First-principles data

Within r2SCAN, a Zn atom (bonded to 4 O; 3.57 Å from the defect) at an O vacancy holding one H (charge +1; as H on metal; the missing O was bonded to 1 In, 1 Ga and 2 Zn; nearest metals Ga at 1.8 Å, Zn at 2.0 Å, In at 2.1 Å, Zn at 2.7 Å and Zn at 3.0 Å) in a-In–Ga–Zn–O with cation ratio In:Ga:Zn = 5:1:6 (remark: not checked against measurements; a learned potential made the glass; without the cell's charged background, about 0.2 eV higher per unit of positive charge; with the core hole its sign may differ) is found to have an initial-state contribution to the Zn 1s binding energy shift from the average over Zn atoms in the defect-free film of -0.10 eV and a Zn 1s binding energy shift in the initial-state approximation, relative to the same atom without the defect of 0.21 eV. Within r2SCAN, a Zn atom (bonded to 4 O; 3.93 Å from the defect) at interstitial H (charge -1; as H on metal; nearest metals Zn at 1.8 Å, In at 1.8 Å, In at 2.6 Å, In at 3.2 Å and Ga at 3.3 Å) in a-InGaZnO₄ (remark: not checked against measurements; a learned potential made the glass; usually not the lowest form at this charge; includes a lasting rearrangement of the glass; without the cell's charged background, about 0.2 eV higher per unit of positive charge; with the core hole its sign may differ) is found to have an initial-state contribution to the Zn 1s binding energy shift from the average over Zn atoms in the defect-free film of 0.18 eV and a Zn 1s binding energy shift in the initial-state approximation, relative to the same atom without the defect of 0.03 eV. A Zn atom (bonded to 3 O; to 4 O without the defect; 2.76 Å from the defect) at interstitial H (charge -1; as a hydroxyl; nearest metals In at 2.4 Å, Zn at 2.5 Å, Zn at 2.6 Å, Zn at 2.8 Å and Zn at 2.9 Å) in amorphous oxide of In and Zn in the atomic ratio 1:3 was studied in r2SCAN (remark: not checked against measurements; a learned potential made the glass; it may ionize in a larger cell; metals trap two of the electrons, and in HSE06 such forms are almost never as stable as charge +1; includes a lasting rearrangement of the glass; without the cell's charged background, about 0.2 eV higher per unit of positive charge; with the core hole its sign may differ), where its initial-state contribution to the Zn 1s binding energy shift from the average over Zn atoms in the defect-free film equals 0.73 eV and its Zn 1s binding energy shift in the initial-state approximation, relative to the same atom without the defect equals 0.46 eV. Within r2SCAN, a Zn atom (bonded to 4 O; 2.28 Å from the defect) at interstitial H (charge +1; as a hydroxyl; nearest metals Ga at 2.3 Å, Zn at 2.3 Å, Ga at 2.4 Å, Ga at 2.6 Å and Zn at 2.8 Å) in amorphous Ga-Zn oxide (Ga:Zn = 1:1) (remark: not checked against measurements; a learned potential made the glass; without the cell's charged background, about 0.2 eV higher per unit of positive charge; with the core hole its sign may differ) is found to have an initial-state contribution to the Zn 1s binding energy shift from the average over Zn atoms in the defect-free film of -0.02 eV and a Zn 1s binding energy shift in the initial-state approximation, relative to the same atom without the defect of 0.32 eV. A Zn atom (bonded to 3 O; to 4 O without the defect; 2.58 Å from the defect) at an O vacancy holding two H (charge +2; as one H on metal and a hydroxyl; the missing O was bonded to 2 In and 2 Zn; nearest metals Zn at 1.9 Å, In at 2.2 Å, In at 2.2 Å, Zn at 2.6 Å and Zn at 3.5 Å) in a-In–Ga–Zn–O with cation ratio In:Ga:Zn = 2:1:1 was studied in r2SCAN (remark: not checked against measurements; a learned potential made the glass; without the cell's charged background, about 0.2 eV higher per unit of positive charge; with the core hole its sign may differ), where its initial-state contribution to the Zn 1s binding energy shift from the average over Zn atoms in the defect-free film equals 1.12 eV and its Zn 1s binding energy shift in the initial-state approximation, relative to the same atom without the defect equals 0.93 eV. A Zn atom (bonded to 4 O; 3.07 Å from the defect) at an O vacancy holding one H (charge +1; as H on metal; the missing O was bonded to 2 Ga and 1 Zn; nearest metals Ga at 1.8 Å, Zn at 2.0 Å, Ga at 2.5 Å, Zn at 3.1 Å and Ga at 3.3 Å) in amorphous oxide of Ga and Zn in the atomic ratio 2:1 was studied in r2SCAN (remark: not checked against measurements; a learned potential made the glass; without the cell's charged background, about 0.2 eV higher per unit of positive charge; with the core hole its sign may differ), where its initial-state contribution to the Zn 1s binding energy shift from the average over Zn atoms in the defect-free film equals 0.43 eV and its Zn 1s binding energy shift in the initial-state approximation, relative to the same atom without the defect equals 0.30 eV. Within r2SCAN, a Zn atom (bonded to 4 O; 3.75 Å from the defect) at an O vacancy (charge 0; the missing O was bonded to 1 In and 2 Zn; nearest metals Zn at 1.6 Å, Zn at 1.7 Å, In at 1.9 Å, Zn at 3.0 Å and Zn at 3.0 Å) in a-In–Ga–Zn–O with cation ratio In:Ga:Zn = 1:3:6 (remark: not checked against measurements; a learned potential made the glass; with the core hole its sign may differ) is found to have an initial-state contribution to the Zn 1s binding energy shift from the average over Zn atoms in the defect-free film of -0.06 eV and a Zn 1s binding energy shift in the initial-state approximation, relative to the same atom without the defect of 0.07 eV. A Zn atom (bonded to 4 O; to 5 O without the defect; 2.59 Å from the defect) at interstitial H (charge -1; as a hydroxyl; nearest metals Zn at 2.4 Å, Zn at 2.6 Å, Zn at 2.6 Å, Ga at 2.7 Å and In at 2.7 Å) in a-In–Ga–Zn–O with cation ratio In:Ga:Zn = 1:1:4 was studied in r2SCAN (remark: not checked against measurements; a learned potential made the glass; the structure isn't a minimum in HSE06; it may ionize in a larger cell; metals trap two of the electrons, and in HSE06 such forms are almost never as stable as charge +1; without the cell's charged background, about 0.2 eV higher per unit of positive charge; with the core hole its sign may differ), where its initial-state contribution to the Zn 1s binding energy shift from the average over Zn atoms in the defect-free film equals -0.21 eV and its Zn 1s binding energy shift in the initial-state approximation, relative to the same atom without the defect equals -0.15 eV. Within r2SCAN, a Zn atom (neighbours O at 2.00, 2.05, 2.06, 2.10 and 2.12 Å; nearest metal Ga at 2.96 Å) in a-In–Ga–Zn–O with cation ratio In:Ga:Zn = 1:3:2 (undefected host, quenched structure no. 4) (remark: not checked against measurements; a learned potential made the glass) is found to have an initial-state contribution to the Zn 1s binding energy shift from the average over Zn atoms in the defect-free film of -0.28 eV. A Zn atom (bonded to 4 O and 1 H; to 4 O without the defect; 1.86 Å from the defect) at an O vacancy holding one H (charge -1; as H on metal; the missing O was bonded to 4 Zn; nearest metals Zn at 1.8 Å, Zn at 1.9 Å, Zn at 2.1 Å, Zn at 2.7 Å and Zn at 3.1 Å) in amorphous oxide of In and Zn in the atomic ratio 1:5 was studied in r2SCAN (remark: not checked against measurements; a learned potential made the glass; it may ionize in a larger cell; metals trap two of the electrons, and in HSE06 such forms are almost never as stable as charge +1; without the cell's charged background, about 0.2 eV higher per unit of positive charge; with the core hole its sign may differ), where its initial-state contribution to the Zn 1s binding energy shift from the average over Zn atoms in the defect-free film equals 0.64 eV and its Zn 1s binding energy shift in the initial-state approximation, relative to the same atom without the defect equals 0.38 eV. Within r2SCAN, a Zn atom (bonded to 4 O; to 5 O without the defect; 3.49 Å from the defect) at interstitial H (charge -1; as H on metal; nearest metals In at 1.8 Å, In at 2.5 Å, In at 2.9 Å, Zn at 3.3 Å and Zn at 3.5 Å) in a-In–Ga–Zn–O with cation ratio In:Ga:Zn = 4:1:1 (remark: not checked against measurements; a learned potential made the glass; usually not the lowest form at this charge; includes a lasting rearrangement of the glass; without the cell's charged background, about 0.2 eV higher per unit of positive charge; with the core hole its sign may differ) is found to have an initial-state contribution to the Zn 1s binding energy shift from the average over Zn atoms in the defect-free film of 0.13 eV and a Zn 1s binding energy shift in the initial-state approximation, relative to the same atom without the defect of -0.39 eV. A Zn atom (bonded to 4 O; 3.73 Å from the defect) at an O vacancy holding one H (charge -1; as H on metal; the missing O was bonded to 1 In and 2 Zn; nearest metals Zn at 1.8 Å, Zn at 2.0 Å, In at 2.2 Å, In at 3.2 Å and Zn at 3.3 Å) in amorphous oxide of In and Zn in the atomic ratio 1:2 was studied in r2SCAN (remark: not checked against measurements; a learned potential made the glass; it may ionize in a larger cell; metals trap two of the electrons, and in HSE06 such forms are almost never as stable as charge +1; without the cell's charged background, about 0.2 eV higher per unit of positive charge; with the core hole its sign may differ), where its initial-state contribution to the Zn 1s binding energy shift from the average over Zn atoms in the defect-free film equals 0.62 eV and its Zn 1s binding energy shift in the initial-state approximation, relative to the same atom without the defect equals 0.19 eV.